pyrite-type PdN2 (1 1 0) surface, 5.1 Å slab by r²SCAN (remark: doubtful) => E_surf -0.4 J m-2
La2Pd6Zn (space group #164), neutral vacancy on the Pd sublattice, calculated in a cell of 27 atoms by SOGGA11 => electronic DOS in a window of about ±0.4 eV centered on the Fermi energy 0.290 states/eV per atom
ScGe3 (space group #194) by LDA => electronic DOS in a window of about ±0.4 eV centered on the Fermi energy 0.471 states/eV per atom
Cu2ZnSnSe4 (space group I-42m), W substituting for Cu, 1 in 8 by HSE => calculated energy gap between occupied and unoccupied states 0.000 eV
BaLaZnNbO6 (space group #1) by HISS => calculated largest eigenvalue gap in the neighborhood of the Fermi level 5.741 eV, calculated energy gap between occupied and unoccupied states 5.741 eV
K2SiH6 (space group P-3m1), (11-20) surface, 10.6 Å film by PBEsol+D3(BJ) => IP 3.7 eV
InGa2PAs2 (space group #156), C-for-P substitution (site 2 of 2), 1 out of 8 by PET-OMat-S (machine-learned potential) => substitution energy 3.0 eV
InGa2S2Se (space group #8) by rev-vdW-DF2 => direction-averaged hole mass mh (harmonic mean) 0.612 m₀